Simulation summary

RuCl2(CO)3* dissociation into RuCl2(CO)2* and CO* on Zn-precovered Ru(0001) (15.7 Zn/nm²), in-plane cell area 1.02 nm²; optB88-vdW//rev-vdW-DF2 (remark: the same calculation in rev-vdW-DF2 missed its lab check on clean surfaces' barriers); TS energy vs. gas-phase reactant: -1.16 eV; change in apparent activation energy relative to the clean surface, both measured from the gas phase: 3.39 eV
elementary step NH3* → NH2* + H* on F-covered Rh(111) with 11.9 preadsorbed F atoms per nm², in-plane cell area 1.01 nm²; RPBE//rev-vdW-DF2 (remark: any barrier to entering the layer is left out); TS energy vs. gas-phase reactant: 1.41 eV
the reaction HCOOH* → HCO* + OH* on Mo(110) precovered with 4.5 N(CH3)2 per nm², 1.12 nm² cell; optB88-vdW//rev-vdW-DF2 (remark: the same calculation in rev-vdW-DF2 missed its lab check on clean surfaces' barriers; the layer rearranges into a higher form than its reference, and a lower one may exist; any barrier to entering the layer is left out); TS energy vs. gas-phase reactant: -0.59 eV